Computed values

## La2Pd3TiSn4 (C222), Bi substituting for Sn (site 2 of 3), 1 in 12
r2SCAN results
DOS within ~0.4 eV of EF: 0.508 states/eV per atom

## rhombohedral CsF₃Sr (#167), neutral lithium interstitial defect, 30-atom supercell, referenced to the pure elements
HSE06 results
remark: doubtful: it includes the strain energy of another functional's geometry
formation enthalpy: 1.85 eV

## FePtCu2 (I-4m2)
vdW-DF-C09 results
DOS within ~0.4 eV of EF: 0.713 states/eV per atom
DOS spin polarization near EF: -58.79 %
maximum local spin moment: 3.005 μ_B

## tetragonal Al₄IrNiRu₄ (#99)
HSE06 results
calculated band gap: 0.00 eV

## trigonal Al₃CoLa₃Sn₂ (#157), neutral aluminum monovacancy, 27-atom supercell, referenced to the pure elements
LDA results
remark: doubtful: it includes the strain energy of another functional's geometry
formation enthalpy: 1.46 eV

## tetragonal Au₃InZr₄ (#123), neutral zirconium on the indium site, 32-atom supercell, referenced to the pure elements
PBEsol results
formation enthalpy: 0.85 eV

## tetragonal CoSn₂ (#140)
r2SCAN+SOC results
DOS within ~0.4 eV of EF: 0.512 states/eV per atom

## trigonal C₆FeMn₂N₆ (#162), neutral manganese monovacancy, 30 atoms per supercell
HSE06 results
calculated E_gap (HOMO-LUMO): 2.074 eV
net spin magnetisation per cell: 3 μ_B
maximum local spin moment: 4.393 μ_B